With transition-state theory on RPBE//r²SCAN+rVV10, we obtain for the etch step (*O)SiF3 + CH2F2(g) → *OCH2F + SiF4(g) (CH2F2 breaking the last Si-O back bond; once the site has reacted with 2 HF) on single-silanol-terminated (101) surface of α-cristobalite SiO2 with a hydroxyl density of 4.9 nm⁻² (1.63 nm² cell) (remark: r2SCAN+rVV10 missed its lab check on barriers) a common logarithm of the rate in s⁻¹ per empty site for crossing the barrier from the gas at 1 Torr and 25 °C of -56.7, a common logarithm of the rate in s⁻¹ per empty site for crossing the barrier from the gas at 1 Torr and 250 °C of -32.4 and a common logarithm of the rate in s⁻¹ per empty site for crossing the barrier from the gas at 1 Torr and 600 °C of -19.2.
With transition-state theory on rev-vdW-DF2//r²SCAN+rVV10, we obtain for the etch step (*Ge)(*Si)(*SiF)SiF + HF(g) → (*Ge)(*Si)SiF2 + *SiHF (HF breaking the Si-Si dimer bond; Ge in place of one of the site's Si neighbours) on Si(100)(2×1)-F, one F atop each dimer atom (1.18 nm² cell) (remark: r2SCAN+rVV10 missed its lab check on barriers) a log10 of the pseudo-first-order rate constant in s⁻¹ per free site, from the gas at 1 Torr and 25 °C of -15.5, a log10 of the pseudo-first-order rate constant in s⁻¹ per free site, from the gas at 1 Torr and 250 °C of -7.5, a log10 of the pseudo-first-order rate constant in s⁻¹ per free site, from the gas at 1 Torr and 600 °C of -3.1, a log10 of the kinetic constant in s⁻¹ for the adsorbed molecule passing over the barrier at 25 °C of -11.0, a log10 of the kinetic constant in s⁻¹ for the adsorbed molecule passing over the barrier at 250 °C of -0.9 and a log10 of the kinetic constant in s⁻¹ for the adsorbed molecule passing over the barrier at 600 °C of 4.4.
With transition-state theory on ωB97M-V//r²SCAN+rVV10, we obtain for the reaction SiH4(g) + Cl* → H* + SiH3Cl(g) (exchange with a surface group; the two bonds swap partners) at a surface Si atom on Cl-terminated Si0.5Ge0.5(001)-(2×1) at the in-plane lattice parameter of Si (−2.0% strain) (2.36 nm² cell) (remark: not checked against measurements; one random arrangement of the alloy) a lg(r/s⁻¹) per free surface site, gas → TS, 1 Torr, 400 °C of -8.2, a lg(r/s⁻¹) per free surface site, gas → TS, 1 Torr, 600 °C of -5.6, a lg(r/s⁻¹) per free surface site, gas → TS, 1 Torr, 800 °C of -3.9 and a lg(r/s⁻¹) per free surface site, gas → TS, 1 Torr, 1000 °C of -2.7.